Computed values

Q: What does HSE06 give for the (110) surface plane of SrCaGe (F-43m, No. 216) (5.2 Å film)?
A: The E_vac − E_VBM is 2.98 eV.